CrNi$_{12}$Cu$_3$ in P4/mmm, no. 123 / DFT (r2SCAN) / mean Bader basin volume (Cr): 9.6 Å³ / mean Bader basin volume (Ni): 10.9 Å³ / mean Bader basin volume (Cu): 10.5 Å³
KPuO(AsO$_4$) in C2/c, no. 15 / r2SCAN+U / mean Bader basin volume (K): 19.6 Å³ / mean Bader basin volume (Pu): 16.7 Å³ / mean Bader basin volume (As): 8.0 Å³ / mean Bader basin volume (O): 17.2 Å³
La$_7$P$_5$S in Cmcm, no. 63 / r2SCAN+rVV10 / mean Bader basin volume (La): 24.7 Å³ / mean Bader basin volume (P): 31.9 Å³ / mean Bader basin volume (S): 33.2 Å³
Ce$_3$PuO$_8$ in R-3m, no. 166 / r2SCAN+U / mean Bader basin volume (Ce): 14.9 Å³ / mean Bader basin volume (Pu): 15.3 Å³ / mean Bader basin volume (O): 12.5 Å³
MgNb2Rh3Bi3 in Cc / DFT (r2SCAN) / mean Bader basin volume (Mg): 6.4 Å³ / mean Bader basin volume (Nb): 16.2 Å³ / mean Bader basin volume (Rh): 22.4 Å³ / mean Bader basin volume (Bi): 27.4 Å³
TaNi$_4$Ag in F-43m, no. 216 / DFT (r2SCAN) / mean Bader basin volume (Ta): 13.6 Å³ / mean Bader basin volume (Ni): 11.3 Å³ / mean Bader basin volume (Ag): 15.3 Å³
CsFeScSe$_3$ in Cmcm, no. 63 / r2SCAN+rVV10 / mean Bader basin volume (Cs): 36.5 Å³ / mean Bader basin volume (Fe): 13.3 Å³ / mean Bader basin volume (Sc): 10.8 Å³ / mean Bader basin volume (Se): 34.4 Å³
CaNiPdAl$_5$ in Imm2, no. 44 / DFT (r2SCAN) / mean Bader basin volume (Ca): 14.4 Å³ / mean Bader basin volume (Ni): 30.6 Å³ / mean Bader basin volume (Pd): 34.3 Å³ / mean Bader basin volume (Al): 12.0 Å³
Ba$_2$Au$_4$GeSb$_3$ in P-4m2, no. 115 / r2SCAN+rVV10 / mean Bader basin volume (Ba): 26.4 Å³ / mean Bader basin volume (Au): 25.7 Å³ / mean Bader basin volume (Ge): 21.2 Å³ / mean Bader basin volume (Sb): 25.6 Å³
HoAu3Al7 in R-3c / DFT (r2SCAN) / mean Bader basin volume (Ho): 16.6 Å³ / mean Bader basin volume (Au): 36.0 Å³ / mean Bader basin volume (Al): 10.1 Å³
CsCuIF in P3m1, no. 156 / r2SCAN+rVV10 / mean Bader basin volume (Cs): 37.1 Å³ / mean Bader basin volume (Cu): 16.8 Å³ / mean Bader basin volume (I): 43.2 Å³ / mean Bader basin volume (F): 15.9 Å³
Li$_2$BeGeS$_4$ in I-4, no. 82 / DFT (r2SCAN) / mean Bader basin volume (Li): 3.6 Å³ / mean Bader basin volume (Be): 2.0 Å³ / mean Bader basin volume (Ge): 12.8 Å³ / mean Bader basin volume (S): 31.2 Å³
Hg$_3$HfSe$_2$Cl$_6$ in P-3m1, no. 164 / r2SCAN+rVV10 / mean Bader basin volume (Hg): 24.0 Å³ / mean Bader basin volume (Hf): 11.4 Å³ / mean Bader basin volume (Se): 30.8 Å³ / mean Bader basin volume (Cl): 31.6 Å³
La$_4$CoO$_8$ in Cmmm, no. 65 / r2SCAN+U / mean Bader basin volume (La): 17.7 Å³ / mean Bader basin volume (Co): 6.5 Å³ / mean Bader basin volume (O): 12.8 Å³
SrMn$_2$Sb$_2$ in P-3m1, no. 164 / r2SCAN+rVV10 / mean Bader basin volume (Sr): 20.4 Å³ / mean Bader basin volume (Mn): 17.2 Å³ / mean Bader basin volume (Sb): 42.0 Å³
CrV$_2$O$_6$ in P-1, no. 2 / r2SCAN+U / mean Bader basin volume (Cr): 8.0 Å³ / mean Bader basin volume (V): 7.6 Å³ / mean Bader basin volume (O): 14.6 Å³